Within r²SCAN, Al10CaIr2 [Cmcm] is found to have a modulus of the iridium nuclear quadrupole coupling e²Qq/h of 104 MHz and a highest zero-field quadrupole resonance frequency of the Ir nuclei of 52.9 MHz. Within r²SCAN, Ba8PdIn2 [C2/m] is found to have a modulus of the indium nuclear quadrupole coupling e²Qq/h of 107 MHz and a highest zero-field quadrupole resonance frequency of the In nuclei of 16.4 MHz. BiSbTe3 [P2/m] was studied in r²SCAN+rVV10, where its modulus of the antimony nuclear quadrupole coupling e²Qq/h equals 4.04 MHz and its highest zero-field quadrupole resonance frequency of the Sb nuclei equals 1.21 MHz. CaGaInIr [Cmc2_1] was studied in r²SCAN, where its modulus of the iridium nuclear quadrupole coupling e²Qq/h equals 189 MHz and its highest zero-field quadrupole resonance frequency of the Ir nuclei equals 94.7 MHz. BiNaS4Sn2 [Fmm2] was studied in r²SCAN, where its modulus of the bismuth nuclear quadrupole coupling e²Qq/h equals 157 MHz, its highest zero-field quadrupole resonance frequency of the Bi nuclei equals 24.8 MHz, its tin electric field gradient (Vzz) equals 2.96 ×10²¹ V/m² and its tin electric field gradient (EFG) asymmetry parameter equals 0.69. Within r²SCAN, IrMnRh6 [P4/mmm] is found to have a modulus of the iridium nuclear quadrupole coupling e²Qq/h of 105 MHz and a highest zero-field quadrupole resonance frequency of the Ir nuclei of 53.4 MHz. Within r²SCAN, AuPt4Sn3Sr2 [P-4m2] is found to have a modulus of the gold nuclear quadrupole coupling e²Qq/h of 63.4 MHz and a highest zero-field quadrupole resonance frequency of the Au nuclei of 31.7 MHz. Within r²SCAN, F8HgPd2Rb [P-1] is found to have a modulus of the mercury nuclear quadrupole coupling e²Qq/h of 175 MHz and a highest zero-field quadrupole resonance frequency of the Hg nuclei of 94.5 MHz. Within r²SCAN, Au2Ba8Ni [C2/m] is found to have a modulus of the gold nuclear quadrupole coupling e²Qq/h of 102 MHz and a highest zero-field quadrupole resonance frequency of the Au nuclei of 52.0 MHz. Within r²SCAN, MgAu2Zn [P63/mmc] is found to have a modulus of the gold nuclear quadrupole coupling e²Qq/h of 160 MHz and a highest zero-field quadrupole resonance frequency of the Au nuclei of 80.0 MHz. Within r²SCAN, CuAuSn [I4/mmm] is found to have a modulus of the gold nuclear quadrupole coupling e²Qq/h of 96.9 MHz and a highest zero-field quadrupole resonance frequency of the Au nuclei of 48.5 MHz. AuSbSe3Sr [P2_1/m] was studied in r²SCAN+rVV10, where its modulus of the gold nuclear quadrupole coupling e²Qq/h equals 400 MHz and its highest zero-field quadrupole resonance frequency of the Au nuclei equals 203 MHz. Au2Sr2Zn [Immm] was studied in r²SCAN, where its modulus of the gold nuclear quadrupole coupling e²Qq/h equals 296 MHz and its highest zero-field quadrupole resonance frequency of the Au nuclei equals 148 MHz. Ti2IrZn [P4/mmm] was studied in r²SCAN, where its modulus of the iridium nuclear quadrupole coupling e²Qq/h equals 315 MHz and its highest zero-field quadrupole resonance frequency of the Ir nuclei equals 157 MHz. AuCaF6 [P-1] was studied in r²SCAN, where its modulus of the gold nuclear quadrupole coupling e²Qq/h equals 228 MHz and its highest zero-field quadrupole resonance frequency of the Au nuclei equals 114 MHz. Within r²SCAN, IrPd3Sc2Sn4 [P-4m2] is found to have a modulus of the iridium nuclear quadrupole coupling e²Qq/h of 245 MHz and a highest zero-field quadrupole resonance frequency of the Ir nuclei of 123 MHz. Within r²SCAN, Ba8AuZn2 [C2/m] is found to have a modulus of the zinc nuclear quadrupole coupling e²Qq/h of 4.16 MHz and a highest zero-field quadrupole resonance frequency of the Zn nuclei of 1.21 MHz. Ac4AuLiO8 [Cmmm] was studied in r²SCAN, where its modulus of the gold nuclear quadrupole coupling e²Qq/h equals 281 MHz and its highest zero-field quadrupole resonance frequency of the Au nuclei equals 140 MHz. Within r²SCAN, AuPd2Sn4 [C2/m] is found to have a modulus of the gold nuclear quadrupole coupling e²Qq/h of 150 MHz and a highest zero-field quadrupole resonance frequency of the Au nuclei of 82.7 MHz. AuBaSnTe3 [P2_1/m] was studied in r²SCAN+rVV10, where its modulus of the gold nuclear quadrupole coupling e²Qq/h equals 275 MHz and its highest zero-field quadrupole resonance frequency of the Au nuclei equals 154 MHz. Au2Ga2SrZn [P-3m1] was studied in r²SCAN, where its modulus of the gold nuclear quadrupole coupling e²Qq/h equals 132 MHz and its highest zero-field quadrupole resonance frequency of the Au nuclei equals 66.2 MHz. AuCuTaTi [P4mm] was studied in r²SCAN, where its modulus of the copper nuclear quadrupole coupling e²Qq/h equals 0.409 MHz and its highest zero-field quadrupole resonance frequency of the Cu nuclei equals 0.205 MHz. HIrLaP [P4/nmm] was studied in r²SCAN, where its modulus of the iridium nuclear quadrupole coupling e²Qq/h equals 167 MHz and its highest zero-field quadrupole resonance frequency of the Ir nuclei equals 83.5 MHz. Within r²SCAN, Ir4Mg3Ta [P4/mmm] is found to have a modulus of the iridium nuclear quadrupole coupling e²Qq/h of 59.7 MHz and a highest zero-field quadrupole resonance frequency of the Ir nuclei of 30.8 MHz. IrNi3V [Cm] was studied in r²SCAN, where its modulus of the iridium nuclear quadrupole coupling e²Qq/h equals 205 MHz and its highest zero-field quadrupole resonance frequency of the Ir nuclei equals 103 MHz. Zr2IrGa8 [P4/mmm] was studied in r²SCAN, where its modulus of the iridium nuclear quadrupole coupling e²Qq/h equals 166 MHz and its highest zero-field quadrupole resonance frequency of the Ir nuclei equals 83.2 MHz. Sr2Au2Ga [C2/c] was studied in r²SCAN, where its modulus of the gold nuclear quadrupole coupling e²Qq/h equals 414 MHz and its highest zero-field quadrupole resonance frequency of the Au nuclei equals 209 MHz. Rb2IrTe3O12 [C2/m] was studied in r²SCAN, where its modulus of the iridium nuclear quadrupole coupling e²Qq/h equals 512 MHz and its highest zero-field quadrupole resonance frequency of the Ir nuclei equals 259 MHz. CuIrPdS4 [Imma] was studied in r²SCAN, where its modulus of the iridium nuclear quadrupole coupling e²Qq/h equals 220 MHz and its highest zero-field quadrupole resonance frequency of the Ir nuclei equals 110 MHz. SrIrZn2 [Cmcm] was studied in r²SCAN, where its modulus of the iridium nuclear quadrupole coupling e²Qq/h equals 186 MHz and its highest zero-field quadrupole resonance frequency of the Ir nuclei equals 93.5 MHz. Au2CuMg8 [Immm] was studied in r²SCAN, where its modulus of the gold nuclear quadrupole coupling e²Qq/h equals 37.3 MHz and its highest zero-field quadrupole resonance frequency of the Au nuclei equals 18.7 MHz. Ti2IrAu2 [Cmmm] was studied in r²SCAN, where its modulus of the iridium nuclear quadrupole coupling e²Qq/h equals 40.1 MHz, its highest zero-field quadrupole resonance frequency of the Ir nuclei equals 20.1 MHz, its gold electric field gradient (Vzz) equals -6.19 ×10²¹ V/m², its gold electric field gradient (EFG) asymmetry parameter equals 0.50, its modulus of the gold nuclear quadrupole coupling e²Qq/h equals 81.9 MHz and its highest zero-field quadrupole resonance frequency of the Au nuclei equals 42.6 MHz.